## K2NaIrH6 [Fm-3m]
r²SCAN results
shortest Ir–H bond length: 1.68 angstrom
shortest Na–H bond length: 2.33 angstrom
shortest K–H bond length: 2.85 angstrom